Calculated properties

PET-OMat-S (machine-learned potential) run on Cu2Mn2AsSb (P4mm) (remark: not the ground state) finished: shear modulus (Hill average) = 48.06 GPa, Young's modulus (Hill average) = 125.3 GPa, elastic constant C11 = 150.9 GPa, elastic constant C12 = 97.43 GPa, elastic constant C13 = 65.94 GPa, elastic constant C33 = 195.6 GPa
GFN1-xTB (tight binding) run on 2H-indium monoarsenide finished: shear modulus (Hill average) = 14.94 GPa, Young's modulus (Hill average) = 40.97 GPa, energy relative to the zinc blende structure = -3.10 meV/atom, Poisson's ratio (Hill average) = 0.371, Vickers hardness (empirical estimate) = 2.256 GPa, longitudinal speed of sound in a polycrystal = 3.609 km/s [observed: InAs (F-43m): Young's modulus = 74 GPa, Poisson's ratio = 0.3, Knoop hardness = 380 kgf/mm², or 3.73 GPa (25 g load, orientation-dependent), longitudinal speed of sound = 4.28 km/s; InAs (zincblende, F-43m): shear modulus = 31.4 GPa (isotropic polycrystal average)]
MACE-MPA-0 (machine-learned potential) run on MoSiC2 (P-4m2, No. 115) finished: shear modulus (Hill average) = 68.88 GPa, Young's modulus (Hill average) = 179.8 GPa, elastic constant C11 = 282.9 GPa, elastic constant C12 = 45.44 GPa, elastic constant C13 = 111.5 GPa, elastic constant C33 = 290.8 GPa
MACE-MPA-0 (machine-learned potential) run on CuCdMgO3 (P3m1, No. 156) finished: shear modulus (Hill average) = 18.69 GPa, Young's modulus (Hill average) = 52.78 GPa, elastic constant C11 = 138.7 GPa, elastic constant C12 = 91.79 GPa, elastic constant C13 = 87.13 GPa, elastic constant C33 = 104.7 GPa
SevenNet-0 (machine-learned potential) run on FePtNi2 (R-3m) finished: shear modulus (Hill average) = 66.11 GPa, Young's modulus (Hill average) = 181.4 GPa, elastic constant C11 = 357.1 GPa, elastic constant C12 = 213.8 GPa, elastic constant C13 = 142.8 GPa, elastic constant C33 = 408.5 GPa
PET-OMat-S (machine-learned potential) run on rock-salt LaN (Fm-3m) finished: shear modulus (Hill average) = 65.03 GPa, Young's modulus (Hill average) = 164.8 GPa, elastic constant C11 = 201.1 GPa, elastic constant C12 = 76.67 GPa, elastic constant C44 = 66.98 GPa, Poisson's ratio (Hill average) = 0.267
MACE-MPA-0 (machine-learned potential) run on VTiCSi (R3m, No. 160) finished: shear modulus (Hill average) = 71.39 GPa, Young's modulus (Hill average) = 187.6 GPa, elastic constant C11 = 277.0 GPa, elastic constant C12 = 120.6 GPa, elastic constant C13 = 112.7 GPa, elastic constant C33 = 264.1 GPa
r²SCAN run on germanium finished: shear modulus (Hill average) = 55.11 GPa, Young's modulus (Hill average) = 132.1 GPa, elastic constant C11 = 127.5 GPa, elastic constant C12 = 45.75 GPa, elastic constant C44 = 67.34 GPa [observed: shear modulus = 56.46 GPa, Young's modulus = 138 GPa, C11 = 129 GPa (cubic, single crystal, 298 K), C12 = 48 GPa (cubic, single crystal, 298 K), C44 = 67 GPa (cubic, single crystal, 298 K, adiabatic)]
PBE run on AlGaSb2 (R3m, No. 160) finished: shear modulus (Hill average) = 28.88 GPa, Young's modulus (Hill average) = 71.93 GPa, elastic constant C11 = 90.34 GPa, elastic constant C12 = 27.95 GPa, elastic constant C13 = 22.80 GPa
PET-OMat-S (machine-learned potential) run on NiZr3Si4 (Pm, No. 6) finished: shear modulus (Hill average) = 47.53 GPa, Young's modulus (Hill average) = 125.6 GPa, Poisson's ratio (Hill average) = 0.321, longitudinal speed of sound in a polycrystal = 5.700 km/s, transverse speed of sound in a polycrystal = 2.925 km/s, elastic Debye temperature = 382.2 K
PET-OMat-S (machine-learned potential) run on InGaN2 (R-3m, No. 166) finished: shear modulus (Hill average) = 65.80 GPa, Young's modulus (Hill average) = 175.2 GPa, elastic constant C11 = 275.3 GPa, elastic constant C12 = 165.6 GPa, elastic constant C13 = 82.67 GPa, elastic constant C33 = 345.5 GPa
optB88-vdW run on Ge3S2Se (P-3m1, No. 164) finished: shear modulus (Hill average) = 45.74 GPa, Young's modulus (Hill average) = 110.3 GPa, elastic constant C11 = 119.5 GPa, elastic constant C12 = 26.59 GPa, elastic constant C13 = 41.20 GPa, elastic constant C33 = 104.8 GPa